DFT results

compound  system  method  remark  result
single Sb atom on freestanding 1T-HfSe2 monolayer with two Se vacancies at nearest sites on opposite faces  at the highest point of the minimum-energy path through the sheet  r²SCAN+rVV10  -  absolute out-of-plane displacement from the sheet mid-plane 0.00 angstrom; atoms-in-molecules (AIM) charge on Sb -0.59 e; closest Sb–Hf distance 2.66 angstrom; distortion energy of the sheet 1.09 eV
Pca2₁ HfO2  (111) thin film, -1% epitaxial strain, lowest unconstrained path found for ferroelectric switching of 32 f.u.  r²SCAN+rVV10  not checked against measurements  transition-state energy for polarization switching, relative to the initial polar state 42.0 meV per formula unit
amorphous InGaZnO4 of low density (5.24 g/cm³)  O atom (bonded to 2 In, 1 Ga and 1 Zn; to 1 In, 1 Ga and 1 Zn without the defect; 2.84 Å from the defect) at interstitial H (charge -1; as H on metal; nearest metals In at 1.7 Å, Ga at 3.1 Å, Ga at 3.5 Å, Zn at 3.7 Å and Ga at 3.7 Å)  HSE06 on r²SCAN geometries  such values missed their lab check; a learned potential made the glass; usually not the lowest form at this charge  nuclear quadrupole coupling constant C_Q of ¹⁷O -2.89 MHz
clean (110) surface of tungsten  reaction [C4H10O3P]H* + HfI4 → [C4H10O3P]HfI3* + HI at a full inhibitor layer of butylphosphonic acid (bound by BuPO3H2 → PC4H10O3* + ½ H2; 5.4 per nm²), 1.48 nm² periodic slab model  rev-vdW-DF2//r²SCAN+rVV10  not checked against measurements; from a constrained structure, not a true saddle  ΔETS (vs. separated reactants) 3.92 eV; ETS − EIS, with the adsorbed state as initial state (IS) 4.49 eV
gas-phase reaction AlMeCl2 + NH3 → AlCl2(NH2) + CH4  -  PBE0-D3(BJ)  -  magnitude of the imaginary frequency at the transition state 1432 cm-1; r‡(N···H), breaking 1.368 angstrom; r‡(Al···C), breaking 2.125 angstrom; forming C-H bond length in the transition state 1.410 angstrom; forming Al-N bond length in the transition state 1.872 angstrom
clean TiN(100) surface  reaction MoF6 → MoF5* + F* at a full inhibitor layer of aniline (bound by aniline → C6H6N* + ½ H2; 4.5 per nm²), less one molecule per cell,, in-plane cell area 1.78 nm², pressure of the gas 10 Pa  transition-state theory on r²SCAN+rVV10  not checked against measurements; from a constrained structure, not a true saddle; the adsorbed precursor is ionized, so this holds only at about one per cell; the rate leaves out the wait in a deeper state, so may be far too fast; the top may be a constrained point on the way into the layer; with estimated vibrations  log10 of the site-normalised net rate (s⁻¹) at 250 °C, parallel reactions not considered 4.2; log10 of the site-normalised net rate (s⁻¹) at 400 °C, parallel reactions not considered 4.1; log10 of the site-normalised net rate (s⁻¹) at 550 °C, parallel reactions not considered 4.1
solid Fe(C7H7O)2 (C7H7O has SMILES CC([O-])=C1C=CC=C1)  molecular crystal, space group P21/c, 4 formula units per primitive cell  rev-vdW-DF2  this method missed its lab check on differences between like compounds; melting and decomposition are ignored; this method overstates metal-organics' vapor pressures, on average over tenfold; this functional's sublimation energies depend on the pseudopotentials  common logarithm of the equilibrium vapor pressure in Pa at 25 °C -4.9; common logarithm of the equilibrium vapor pressure in Pa at 125 °C 0.6; common logarithm of the equilibrium vapor pressure in Pa at 175 °C 2.4; common logarithm of the equilibrium vapor pressure in Pa at 225 °C 3.8; T_sub at a vapor pressure of 1 Torr 441 K
tetragonal (P42/nmc) ZrO2 with Ge on 6.25% of the cation sites  clamped to the polar phase's (001) plane at +1% biaxial strain, in its own lowest orientation, one quasi-random Zr30Ge2O64 cell  PBEsol  not checked against measurements; the tetragonal cell is distorted, and is tetragonal only on average  pseudocubic short-axis length 5.044 angstrom; intermediate pseudocubic lattice parameter 5.083 angstrom; maximum pseudocubic lattice parameter 5.332 angstrom
aqueous [As(C2O4)(OH)4]⁻  octahedral, singlet, ligand bound by 2 carboxyl O; ligand, in any protonation state: oxalate  B3LYP-D4/C-PCM with no outer waters  -  d(O–H) of the most positively charged hydrogen 0.971 angstrom; zero-point energy (ZPE) 216.1 kJ mol⁻¹; co-ordination number of the arsenic centre 6
gaseous AlBrI2  name: bromodiiodoaluminium  r²SCAN-D4//ωB97X-D3(BJ)  -  AIE 9.31 eV
polar orthorhombic (Pca21) Hf0.5Zr0.5O2 with Ge on 6.25% of the cation sites and Ti on 6.25% of the cation sites  stress-free, one quasi-random Hf14Zr14Ge2Ti2O64 cell, single domain, axis 1 the long one and 3 along the polarization as counted from fluorite  PBEsol  not checked against measurements  piezoelectric constant e31 -3.02 C/m2; piezoelectric constant e32 -2.16 C/m2; piezoelectric constant e15 -0.46 C/m2; piezoelectric constant e24 0.89 C/m2
sublimation 1/2 Al2(mmp)2Cl4(s) → AlC5Cl2H11O2(g)  molecular crystal, sp. gr. P21/c, Z(primitive) = 2, assumed isotypic with the Ga analogue  r²SCAN+rVV10//rev-vdW-DF2  the same calculation in rev-vdW-DF2 missed its lab check on differences between like compounds  sublimation energy at 0 K without ZPE 186.2 kJ mol⁻¹; sublimation enthalpy at 298 K from the static energy with a −2RT correction 181.2 kJ mol⁻¹